First-principles data

DFT (r2SCAN) predicts that Cd3MnFe7GaS16 (space group C2) has a volume of 22 Å³/atom.
DFT (r2SCAN) gives Zr3O2 (space group Cmc2_1) a volume of 15 Å³/atom.